When an isolated sheet of vanadium(IV) selenide (VSe2) is calculated with AM05, the spin polarisation of the electronic states near the Fermi level is -9.28 %.
When Ba3Ru2O7 [I4/mmm] (+1% uniaxial strain parallel to [001]) is calculated with DFT (PBEsol), the spin polarisation of the electronic states near the Fermi level is -3.87 %, the energy relative to the unstrained structure is 0.307 meV/atom and the uniaxial stress (tension positive) is 1.406 GPa.
When La2MnAlO6 [P4/mmm] (at 16 GPa) is calculated with SCAN (remark: doubtful), the spin polarisation of the electronic states near the Fermi level is -47.04 %.
We ran DFT (PBEsol) on Sr2TiRuO6 [P4/mmm] ((001) plane strained biaxially by -0.75%) (remark: doubtful) and found that its spin polarisation of the electronic states near the Fermi level is 20.49 % and its maximum local spin moment is 0.370 μ_B.
When Ce2TiAlO6 [P4/mmm] is calculated with DFT (PBEsol), the spin polarisation of the electronic states near the Fermi level is 97.80 % and the maximum local spin moment is 1.042 μ_B.
When MoTiS3Te [P3m1] is calculated with DFT-LDA (remark: doubtful), the spin polarisation of the electronic states near the Fermi level is 22.42 %.
When BeCu4O6 [R-3m] is calculated with DFT (PBE), the spin polarisation of the electronic states near the Fermi level is -30.15 %.
We ran DFT (PBEsol) on Ag6MnO4 [P63mc] (fixed Na6MnO4 cell) and found that its spin polarisation of the electronic states near the Fermi level is 4.70 % and its maximum local spin moment is 1.484 μ_B.
When an isolated sheet of SbVSe4 (uniaxially strained in-plane by +0.8%, normal to a shortest lattice vector) is calculated with DFT (PBE) (remark: doubtful), the spin polarisation of the electronic states near the Fermi level is 37.08 %.
When an isolated sheet of ZrVSe2Te2 is calculated with WC, the spin polarisation of the electronic states near the Fermi level is 62.82 % and the maximum local spin moment is 1.265 μ_B.
We ran DFT (PBEsol) on Au2TiCO [Amm2] and found that its spin polarisation of the electronic states near the Fermi level is 0.26 % and its maximum local spin moment is 0.119 μ_B.
When NiPd2Zn [P4/mmm] is calculated with DFT (PBEsol) (remark: doubtful), the spin polarisation of the electronic states near the Fermi level is -26.64 % and the maximum local spin moment is 0.275 μ_B.